Computed values

- junction between SiGe (75% Ge) and Ge on Si0.34375Ge0.65625(001): HSE06 + SOC electron barrier from the first layer into the second layer 0.030 eV, hole barrier from the first layer into the second layer -0.255 eV, theoretical band gap of the first layer 0.922 eV, theoretical band gap of the second layer 0.697 eV
- Fm-3m Ag(100) on Pnma Sb2S3(100): r²SCAN+rVV10 (remark: this method failed a lab check: work of separation) separation work 0.67 J m-2
- Mo0.25W0.75S2 on SnS: r²SCAN+rVV10 Eb 19.17 meV/Å^2, separation between the two sheets 3.338 Å, dipole-induced potential step at the interface 0.096 eV
- junction between BiAlO3 and La0.5Bi0.5AlO3 on LSAT(001): a dielectric-dependent hybrid + SOC hole barrier from the first layer into the second layer 0.243 eV, theoretical band gap of the first layer 2.878 eV, theoretical band gap of the second layer 4.371 eV